substitutional Cl on the O site in amorphous In-Ga-O (In:Ga = 3:1), at an O site originally bonded to Ga at 1.81 Å, Ga at 1.99 Å, In at 2.10 Å; HSE06 hybrid DFT (remark: a learned potential made the glass; not checked against measurements; one site in one model); O vacancy filling energy relative to ½Cl₂ (q = 0 empty, q = +1 filled, EF at the CBM, negative if exothermic): -1.07 eV; O vacancy filling energy relative to ½Cl₂ (q = +2 empty, q = +1 filled, EF at the CBM, negative if exothermic): -0.65 eV
reaction C2H5* → C2H4* + H* on Al-terminated θ-CuAl2(001) precovered with 4.1 C2H5 per nm², 1.46 nm² cell; RPBE//rev-vdW-DF2 (remark: the surface itself rearranges); activation energy (Ea) relative to the adsorbed reactant state: 1.46 eV; Ea,rev (from separately adsorbed products): 1.07 eV; transition-state energy relative to that on the clean surface, both referenced to the gas phase: 0.59 eV
zinc-blende GaAs [F-43m], Re on Ga's site; r2SCAN with HSE06 band edges (remark: spin-orbit coupling matters here, and is left out; less sure for a partly filled d or f shell); (+/0) thermodynamic transition level above the valence band edge: 0.27 eV; (+/0) thermodynamic transition level below the conduction band edge: 1.09 eV
gas-phase reaction between SiH₃I and atomic H yielding SiH₃ and HI by abstraction; CCSD(T)//ωB97X-D3(BJ); ΔH_rxn at 298 K: 10.6 kJ mol⁻¹
gas-phase dissociative ionization e⁻ + WO2Me → WO2 + CH3⁺ + 2 e⁻; B2GP-PLYP-D3(BJ)//ωB97X-D3(BJ) (remark: not checked against measurements); thermochemical threshold at 0 K: 13.17 eV
hydroxylated bixbyite Y₂O₃(111) with 3.1 bridging OH/nm², reaction O-H* + HfCl4 → O-HfCl3* + HCl (first ligand exchange), 1.94 nm² cell; ωB97M-V//r2SCAN+rVV10 (remark: not checked against measurements); ΔE_ads before reaction (negative if bound): -3.83 eV
perovskite SrTiO₃/LaAlO₃ (111) superlattice, 2 and 2 cation planes in turn, stress-free, space group R3; r2SCAN+rVV10 (remark: not checked against measurements; functionals give different space groups); calculated VBM–CBM gap: 3.1 eV
amorphous InGaZnO4 of low density (4.75 g/cm³), O atom (bonded to 1 In and 2 Ga; 2.76 Å from the defect) at an O vacancy holding one H (charge -1; as H on metal; the missing O was bonded to 1 Ga and 3 Zn; nearest metals Ga at 1.7 Å, Zn at 1.8 Å, Zn at 2.1 Å, Ga at 3.7 Å and In at 3.7 Å); r2SCAN meta-GGA (remark: such values missed their lab check; a learned potential made the glass; it may ionize in a larger cell; metals trap two of the electrons, and in HSE06 such forms are almost never as stable as charge +1); C_Q(¹⁷O): 4.51 MHz; ηQ: 0.04
Gd-doped polar orthorhombic ZrO₂ (Pca2₁) with Gd on 6.25% of cation sites and charge-compensating vacancies on 1.56% of O sites, (001) film at +3% biaxial strain, one quasi-random Zr30Gd2O63 cell, single domain, axis 1 the long one and 3 along the polarization as counted from fluorite; DFT-LDA (remark: not checked against measurements); piezoelectric stress coefficient e33: -2.27 C m⁻²; piezoelectric stress coefficient e31: -2.32 C m⁻²; piezoelectric stress coefficient e32: -1.88 C m⁻²; piezoelectric stress coefficient e15: -0.39 C m⁻²; piezoelectric stress coefficient e24: 0.61 C m⁻²
Mo-substituted orthorhombic Pca2_1 Hf₀.₅Zr₀.₅O₂ (Mo on 12.5% of cation sites) compensated by vacancies on 6.25% of cation sites, stress-free, one quasi-random Zr14Hf12Mo4O64 cell, single domain, axis 1 the long one and 3 along the polarization as counted from fluorite; r2SCAN+rVV10; elastic stiffness coefficient C33, clamped-ion contribution: 419 GPa
alpha-Al2O3 [R-3c], interstitial Rh, net spin 2 μB at charge +1 and 1 μB at charge 0; DD-r2SCAN (remark: such values missed their lab check); Franck–Condon energy EFC in final charge state +1, from the ground-state geometry of initial charge state 0: 2.43 eV; mean number of phonons emitted (Huang–Rhys factor) on relaxing in charge state +1 from the charge 0 geometry: 85; ħω_eff, charge state q = +1, along the +1/0 configuration coordinate: 25 meV; Franck–Condon energy EFC in final charge state 0, from the ground-state geometry of initial charge state +1: 2.04 eV; mean number of phonons emitted (Huang–Rhys factor) on relaxing in charge state 0 from the charge +1 geometry: 64; ħω_eff, charge state q = 0, along the +1/0 configuration coordinate: 27 meV
amorphous Si₃N₄ with 4.3 NH₂ and 4.3 NH per 100 Å² of surface, reaction CoCp(CO)2 → CoC7H5O2* (in which the surface's Si-N bond parts; CoCp(CO)2 = dicarbonyl(cyclopentadienyl)cobalt), 1.16 nm² cell, gas at 10 Pa; transition-state theory on ωB97M-V//r2SCAN+rVV10 (remark: r2SCAN+rVV10 missed its lab check on sticking probabilities; its edge-sharing tetrahedra may be unusually reactive; one patch of a glass that a learned potential made; the product can fall back, so it assumes a further step that takes 1 s; the slab has a lower form; with estimated vibrations); base-10 logarithm of the per-site net rate in s⁻¹ at 150 °C, assuming no competing reactions: -14.7; base-10 logarithm of the per-site net rate in s⁻¹ at 250 °C, assuming no competing reactions: -12.4; base-10 logarithm of the per-site net rate in s⁻¹ at 350 °C, assuming no competing reactions: -10.9; base-10 logarithm of the per-site net rate in s⁻¹ at 450 °C, assuming no competing reactions: -11.0
the aqueous equilibrium [Nb(C4H4O6)(OH)3(H2O)] ⇌ [NbO(C4H4O6)(OH)2]⁻ + H2O + H⁺, ligand, in any protonation state: L-tartrate; ωB97M-V/C-PCM//B3LYP-D4 with no outer waters and a literature proton hydration energy (remark: the same calculation in ωB97M-V/SMD missed its lab check); pKa (25 °C): -1.3
amorphous HfO₂ film surface with an areal OH density of 6.7/nm², reaction C3H9OSi* + H2O → C3H10OSi + OH* at a full inhibitor layer of chlorotrimethylsilane (bound by SiMe3Cl + H* → SiC3H9* + HCl; 2.5 per nm²), 1.19 nm² cell, gas at 10 Pa; transition-state theory on HSE06-D3(BJ)//r2SCAN+rVV10 (remark: r2SCAN+rVV10 missed its lab check on layers' densities and losses; one patch of a glass that a learned potential made); base-10 logarithm of the per-site net rate in s⁻¹ at 150 °C, assuming no competing reactions: -1.7; base-10 logarithm of the per-site net rate in s⁻¹ at 250 °C, assuming no competing reactions: -1.3; base-10 logarithm of the per-site net rate in s⁻¹ at 350 °C, assuming no competing reactions: -1.0; base-10 logarithm of the per-site net rate in s⁻¹ at 450 °C, assuming no competing reactions: -0.8
third transition state in the aqueous cleavage of the Si-H bond of Si(OH)F2-H by OH⁻, 3 further explicit waters, etchant at 1 mol/L, associative path; at this point: 2 H transfers; ωB97M-V/SMD//B3LYP-D4; IAO-derived charge of the silicon center: 2.03 e; q_IAO(leaving H): -0.40 e
initially clean monoclinic ZrO₂(-111) with 5.3 HBr per nm² adsorbed, 1.33 nm² cell; r2SCAN+rVV10 (remark: a rebuilt layer, which a real surface needn't reach); mean net atomic charge (Bader) of added Br with 1 Zr neighbours: -0.66 e; mean Br-Zr bond length for added Br bonded to 1 Zr: 2.732 Å
WCl₆(ads) on a-SiO₂, OH site density 4.1 /nm², coverage 0.69 per nm², intact; ωB97M-V//r2SCAN+rVV10 (remark: the same calculation in r2SCAN+rVV10 missed its lab check; one small patch, and a learned potential made the glass; the surface is metastable, as it has a lower form); Ead (negative values indicate attraction to the surface): -0.85 eV
NH on the (111) surface of rhodium precovered with 4.0 carbon atoms per nm², 1.01 nm² cell; rev-vdW-DF2 (remark: the layer rearranges into a higher form than its reference, and a lower one may exist); net Bader charge of the adsorbate: -0.46 e; work-function difference between the surface with and without the adsorbate: -0.33 eV; highest harmonic wavenumber of the adsorbate: 3358 cm-1
4H-SiC, nickel dopant on a silicon site (Ni_Si), on the 2b site with 4 C neighbours at a mean 1.89 Å; r2SCAN meta-GGA; nearest-neighbor Ni-C distance (charge state +2): 1.90 Å; displacement of Ni from the lattice site in charge state +2: 0.03 Å; nearest-neighbor Ni-C distance (charge state +1): 1.92 Å; displacement of Ni from the lattice site in charge state +1: 0.03 Å; nearest-neighbor Ni-C distance (charge state 0): 1.94 Å; displacement of Ni from the lattice site in charge state 0: 0.01 Å
In-Zn-O in the amorphous phase (In:Zn at. ratio 1:3), Zn atom (neighbours O at 1.92, 1.93 and 2.03 Å; nearest metal Zn at 2.59 Å; 1.8 Å from the defect) with the most spin in its sphere at an O vacancy (charge +1; the missing O was bonded to 2 In and 2 Zn; nearest metals Zn at 1.8 Å, Zn at 2.3 Å, In at 2.4 Å, In at 2.6 Å and Zn at 2.8 Å); LAK on r2SCAN geometries (remark: a learned potential made the glass; it may ionize in a larger cell; this form is never the stable one in HSE06); s-orbital spin population in the atom's PAW sphere: 0.083 electrons; np↑ − np↓ within the atomic PAW sphere: 0.067 electrons; d spin density integrated over the atom's PAW sphere: -0.010 electrons
Ru adatom at a close-packed Ta(110) step; transition-state theory on PBEsol (remark: the same calculation in r2SCAN+rVV10 missed its lab check on barriers); k_terrace per path for hopping (T = 25 °C): 28 s⁻¹; k_terrace per path for hopping (T = 100 °C): 4000 s⁻¹; k_terrace per path for hopping (T = 250 °C): 1.2e+06 s⁻¹; k_terrace per path for hopping (T = 400 °C): 2.7e+07 s⁻¹
the aqueous cleavage of the Si-N bond of Si(OPO(OH)2)(OH)2-NHSiH3 (a cluster model of nitride in phosphoric acid) by F⁻, 3 further explicit waters, etchant at 1 mol/L, associative path; ωB97M-V/C-PCM//B3LYP-D4 (remark: this method missed its lab check; ωB97M-V's Si-N barriers are far below those from measured etch rates); ΔG‡ at 25 °C (maximum rise in G from the reactants or any prior minimum): 51.2 kJ mol⁻¹; base-10 logarithm of the per-bond Eyring rate in s⁻¹ at 25 °C and an etchant concentration of 1 mol L⁻¹: 3.8
gaseous Ir(EtCp)(C2H4)⁻, doublet, anion of: (ethylcyclopentadienyl)(ethylene)iridium; ωB97X-D3(BJ); q_Hirshfeld(Ir): -0.01 e; Hirshfeld charge on the EtCp ligand: -0.52 e; Hirshfeld charge on the C2H4 ligand: -0.47 e; net Hirshfeld spin population at the Ir site: 0.74; Hirshfeld spin population on the ethylcyclopentadienyl ligand: 0.18; Hirshfeld spin population on the ethylene ligand: 0.07
the reaction CHC* → CH* + C* on Mo(110) precovered with 6.2 O per nm², 1.12 nm² cell; optB88-vdW//rev-vdW-DF2 (remark: the same calculation in rev-vdW-DF2 missed its lab check on clean surfaces' barriers; the layer rearranges into a higher form than its reference, and a lower one may exist); Ea,rev (from separately adsorbed products): 1.63 eV
gas-phase dissociative electron attachment e⁻ + GeHMe2 → GeMe2⁻ + H; r2SCAN-D4//ωB97X-D3(BJ) (remark: not checked against measurements); thermochemical threshold at 0 K: 1.74 eV
e + ReO(NH₂) → NH₂ + ReO+ + 2e (dissociative ionization, gas phase); ωB97M-V//ωB97X-D3(BJ) (remark: not checked against measurements; a ground state's spin is unsure); thermochemical threshold at 0 K: 12.83 eV
Al_Ni defect 3.3 Å beneath the Ni/Si-terminated (010) surface of NiSi, axes b < a < c; rev-vdW-DF2; h_Al above the clean-surface top atomic plane: -3.22 Å; off-site displacement of Al: 0.15 Å; nearest Al–Si separation: 2.44 Å; nearest Al–Ni separation: 2.55 Å; Bader effective charge of Al: 1.85 e; maximum host-atom displacement Δr_max: 0.27 Å
post-reaction complex for the gas-phase silyl transfer AlCl₃ + SiH₄ → Al(SiH₃)Cl₂ + HCl, singlet; ωB97M-V//ωB97X-D3(BJ) (remark: not checked against measurements); enthalpy minus the summed enthalpies of the isolated reactants, all at 298 K: 114.9 kJ mol⁻¹
gas-phase reaction SeH(OtBu) → SeH(OH) + Me2C=CH2; r2SCAN-D4//PBE0-D3(BJ) (remark: not checked against measurements); enthalpy of reaction at 298 K: 74.6 kJ mol⁻¹
B-for-Si substitution at the Ru(0001)/Si-terminated CoSi₂(111) CSL interface, one solute atom per 0.86 nm², matched at 7:13 surface cells, rotated by 5.2°, Ru strained by 2% and 2%; r2SCAN meta-GGA (remark: not checked against measurements; an idealized interface, with no sites tried inside the Ru; the conductor would break within itself first); ΔEFS of a substitutional solute, bulk CoSi₂ site to CoSi₂ fracture surface (negative if bound): -0.93 eV
gas-phase dissociative electron attachment e⁻ + WCl5(NHMe2) → WCl4(NHMe2) + Cl⁻; B2GP-PLYP-D3(BJ)//ωB97X-D3(BJ) (remark: not checked against measurements); thermochemical threshold at 0 K: -0.67 eV
rutile TiO₂ with 1 Ti replaced by Nd and 1 interstitial hydrogen in a supercell of 8 formula units, lowest arrangement found, stress-free, space group P1, the ideal rutile cell's axes a ≤ b; DFT-LDA (remark: not checked against measurements; the rutile cell is partly reconstructed; undoped rutile TiO2 comes out much too soft; includes local shifts around the defects); mean Ti polar displacement along the a axis: 0.086 Å; average polar shift of Ti in the b direction: 0.072 Å; polar displacement parallel to c averaged over titanium sites: 0.011 Å